Computed values

| crystal | case | method | remark | result |
|---|---|---|---|---|
| gas-phase abstraction by atomic Cl from Ni(tmeda)Cl₂, giving Ni(CH₃N(CH₃)CH₂CHN(CH₃)CH₃)Cl₂ and HCl | tmeda: tetramethylethylenediamine | ωB97M-V//ωB97X-D3(BJ) | spin-contaminated | quantum tunnelling correction factor at 100 °C from the Eckart model for the highest transition state 1; quantum tunnelling correction factor at 200 °C from the Eckart model for the highest transition state 1; quantum tunnelling correction factor at 300 °C from the Eckart model for the highest transition state 1; quantum tunnelling correction factor at 400 °C from the Eckart model for the highest transition state 1 |
| the gas-phase protolysis MoBr4 + HCOOH → Mo(HCOO)Br3 + HBr | - | ωB97M-V//ωB97X-D3(BJ) | - | quantum tunnelling correction factor at 100 °C from the Eckart model for the highest transition state 1; quantum tunnelling correction factor at 200 °C from the Eckart model for the highest transition state 1; quantum tunnelling correction factor at 300 °C from the Eckart model for the highest transition state 1; quantum tunnelling correction factor at 400 °C from the Eckart model for the highest transition state 1 |
| gas-phase addition W((CH3)3CN)2(N(CH3)2)2 + SiH2Cl2 → W(SiH2ClNC(CH3)3)((CH3)3CN)(N(CH3)2)2Cl | - | ωB97M-V//ωB97X-D3(BJ) | - | quantum tunnelling correction factor at 100 °C from the Eckart model for the highest transition state 1; quantum tunnelling correction factor at 200 °C from the Eckart model for the highest transition state 1; quantum tunnelling correction factor at 300 °C from the Eckart model for the highest transition state 1; quantum tunnelling correction factor at 400 °C from the Eckart model for the highest transition state 1 |
| the gas-phase silylation SiH2I2 + SiH2Cl2 → SiH2ISiHCl2 + HI | - | ωB97M-V//ωB97X-D3(BJ) | - | quantum tunnelling correction factor at 100 °C from the Eckart model for the highest transition state 1.6; quantum tunnelling correction factor at 200 °C from the Eckart model for the highest transition state 1.3; quantum tunnelling correction factor at 300 °C from the Eckart model for the highest transition state 1.2; quantum tunnelling correction factor at 400 °C from the Eckart model for the highest transition state 1.1 |
| ligand redistribution NbI₅(g) + SiH(CH₃)₃(g) → NbHI₄(g) + SiI(CH₃)₃(g) | - | ωB97M-V//ωB97X-D3(BJ) | - | quantum tunnelling correction factor at 100 °C from the Eckart model for the highest transition state 1; quantum tunnelling correction factor at 200 °C from the Eckart model for the highest transition state 1; quantum tunnelling correction factor at 300 °C from the Eckart model for the highest transition state 1; quantum tunnelling correction factor at 400 °C from the Eckart model for the highest transition state 1 |
| gas-phase abstraction pathway from SiH(CH₃)₃ + Cl to Si(CH₃)₃ + HCl | - | ωB97M-V//ωB97X-D3(BJ) | - | quantum tunnelling correction factor at 100 °C from the Eckart model for the highest transition state 1; quantum tunnelling correction factor at 200 °C from the Eckart model for the highest transition state 1; quantum tunnelling correction factor at 300 °C from the Eckart model for the highest transition state 1; quantum tunnelling correction factor at 400 °C from the Eckart model for the highest transition state 1 |
| gas-phase protolysis PtH2(MeCp)(CH3) + H2 → PtH3(MeCp) + CH4 | - | ωB97M-V//ωB97X-D3(BJ) | - | quantum tunnelling correction factor at 100 °C from the Eckart model for the highest transition state 1.8; quantum tunnelling correction factor at 200 °C from the Eckart model for the highest transition state 1.4; quantum tunnelling correction factor at 300 °C from the Eckart model for the highest transition state 1.3; quantum tunnelling correction factor at 400 °C from the Eckart model for the highest transition state 1.2 |
| gas-phase oxygen transfer Mo(EtCp)2 + N2O → MoO(EtCp)2 + N2 | - | ωB97M-V//ωB97X-D3(BJ) | - | singlet-path transmission coefficient κ (Eckart tunneling, highest TS, 100 °C) 1; singlet-path transmission coefficient κ (Eckart tunneling, highest TS, 200 °C) 1; singlet-path transmission coefficient κ (Eckart tunneling, highest TS, 300 °C) 1; singlet-path transmission coefficient κ (Eckart tunneling, highest TS, 400 °C) 1 |
| the gas-phase protolysis SiBr4 + (CH3)3CNH2 → SiBr3NHC(CH3)3 + HBr | - | ωB97M-V//ωB97X-D3(BJ) | - | quantum tunnelling correction factor at 100 °C from the Eckart model for the highest transition state 1; quantum tunnelling correction factor at 200 °C from the Eckart model for the highest transition state 1; quantum tunnelling correction factor at 300 °C from the Eckart model for the highest transition state 1; quantum tunnelling correction factor at 400 °C from the Eckart model for the highest transition state 1 |
| gas-phase protolysis Pt(MeCp)(CH3)(NH2)2 + NH3 → Pt(MeCp)(NH2)3 + CH4 | - | ωB97M-V//ωB97X-D3(BJ) | - | quantum tunnelling correction factor at 100 °C from the Eckart model for the highest transition state 9.4; quantum tunnelling correction factor at 200 °C from the Eckart model for the highest transition state 3.2; quantum tunnelling correction factor at 300 °C from the Eckart model for the highest transition state 2.1; quantum tunnelling correction factor at 400 °C from the Eckart model for the highest transition state 1.7 |
| ligand redistribution InF₃(g) + SiCl₄(g) → InClF₂(g) + SiCl₃F(g) | - | ωB97M-V//ωB97X-D3(BJ) | - | quantum tunnelling correction factor at 100 °C from the Eckart model for the highest transition state 1; quantum tunnelling correction factor at 200 °C from the Eckart model for the highest transition state 1; quantum tunnelling correction factor at 300 °C from the Eckart model for the highest transition state 1; quantum tunnelling correction factor at 400 °C from the Eckart model for the highest transition state 1 |
| GeH₄ + CH₃C(O)OH → GeH₃OC(CH₃)(O) + H₂ (gas-phase protonolysis) | - | ωB97M-V//ωB97X-D3(BJ) | - | quantum tunnelling correction factor at 100 °C from the Eckart model for the highest transition state 2.2; quantum tunnelling correction factor at 200 °C from the Eckart model for the highest transition state 1.6; quantum tunnelling correction factor at 300 °C from the Eckart model for the highest transition state 1.4; quantum tunnelling correction factor at 400 °C from the Eckart model for the highest transition state 1.3 |
| the gas-phase protolysis Rh(MeCp)(chd) + HCOOH → Rh(HCOO)(chd) + MeCpH | MeCpH: 1-methylcyclopentadiene, chd: 1,3-cyclohexadiene | ωB97M-V//ωB97X-D3(BJ) | - | quantum tunnelling correction factor at 100 °C from the Eckart model for the highest transition state 3.8; quantum tunnelling correction factor at 200 °C from the Eckart model for the highest transition state 2.3; quantum tunnelling correction factor at 300 °C from the Eckart model for the highest transition state 1.8; quantum tunnelling correction factor at 400 °C from the Eckart model for the highest transition state 1.5 |
| In(CH₃)F₂ + HF → InF₃ + CH₄ (gas-phase protonolysis) | - | ωB97M-V//ωB97X-D3(BJ) | - | quantum tunnelling correction factor at 100 °C from the Eckart model for the highest transition state 2.9; quantum tunnelling correction factor at 200 °C from the Eckart model for the highest transition state 1.9; quantum tunnelling correction factor at 300 °C from the Eckart model for the highest transition state 1.5; quantum tunnelling correction factor at 400 °C from the Eckart model for the highest transition state 1.4 |
| HfI₄ + CH₃CH₂OH → Hf(CH₃CH₂O)I₃ + HI (gas-phase protonolysis) | - | ωB97M-V//ωB97X-D3(BJ) | - | quantum tunnelling correction factor at 100 °C from the Eckart model for the highest transition state 1; quantum tunnelling correction factor at 200 °C from the Eckart model for the highest transition state 1; quantum tunnelling correction factor at 300 °C from the Eckart model for the highest transition state 1; quantum tunnelling correction factor at 400 °C from the Eckart model for the highest transition state 1 |
| gas-phase protolysis WH2Cp2 + (CH3)3CNH2 → WH((CH3)3CNH)Cp2 + H2 | - | ωB97M-V//ωB97X-D3(BJ) | - | quantum tunnelling correction factor at 100 °C from the Eckart model for the highest transition state 1.2; quantum tunnelling correction factor at 200 °C from the Eckart model for the highest transition state 1.1; quantum tunnelling correction factor at 300 °C from the Eckart model for the highest transition state 1.1; quantum tunnelling correction factor at 400 °C from the Eckart model for the highest transition state 1.1 |
| the gas-phase ligand exchange AlH(CH3)2 + SiH4 → AlH2(CH3) + SiH3CH3 | - | ωB97M-V//ωB97X-D3(BJ) | - | quantum tunnelling correction factor at 100 °C from the Eckart model for the highest transition state 1.1; quantum tunnelling correction factor at 200 °C from the Eckart model for the highest transition state 1.1; quantum tunnelling correction factor at 300 °C from the Eckart model for the highest transition state 1; quantum tunnelling correction factor at 400 °C from the Eckart model for the highest transition state 1 |
| gas-phase protonolysis NiCl₂ + CH₃C(O)OH → Ni(CH₃C(O)O)Cl + HCl | - | ωB97M-V//ωB97X-D3(BJ) | - | quantum tunnelling correction factor at 100 °C from the Eckart model for the highest transition state 1; quantum tunnelling correction factor at 200 °C from the Eckart model for the highest transition state 1; quantum tunnelling correction factor at 300 °C from the Eckart model for the highest transition state 1; quantum tunnelling correction factor at 400 °C from the Eckart model for the highest transition state 1 |
| gas-phase reaction Hf(CH3O)(MeCp)2(CH3) + cyclo[OSiH2OSiH2OSiH2] → Hf(OSiH2OSiH2OSiH2CH3)(CH3O)(MeCp)2 | second reactant: a molecular model of a siloxane ring of three Si; surface modeled: silica | ωB97M-V//ωB97X-D3(BJ) | - | quantum tunnelling correction factor at 100 °C from the Eckart model for the highest transition state 1; quantum tunnelling correction factor at 200 °C from the Eckart model for the highest transition state 1; quantum tunnelling correction factor at 300 °C from the Eckart model for the highest transition state 1; quantum tunnelling correction factor at 400 °C from the Eckart model for the highest transition state 1 |
| gas-phase protolysis Hf(N(CH3)2)3Cp + N2H4 → Hf(N(CH3)2)3(NH2NH) + CpH | - | ωB97M-V//ωB97X-D3(BJ) | - | quantum tunnelling correction factor at 100 °C from the Eckart model for the highest transition state 2.3; quantum tunnelling correction factor at 200 °C from the Eckart model for the highest transition state 1.6; quantum tunnelling correction factor at 300 °C from the Eckart model for the highest transition state 1.4; quantum tunnelling correction factor at 400 °C from the Eckart model for the highest transition state 1.3 |
| Ta(CH₃O)₂I₃ + CH₃OH → Ta(CH₃O)₃I₂ + HI (gas-phase protonolysis) | - | ωB97M-V//ωB97X-D3(BJ) | - | quantum tunnelling correction factor at 100 °C from the Eckart model for the highest transition state 1; quantum tunnelling correction factor at 200 °C from the Eckart model for the highest transition state 1; quantum tunnelling correction factor at 300 °C from the Eckart model for the highest transition state 1; quantum tunnelling correction factor at 400 °C from the Eckart model for the highest transition state 1 |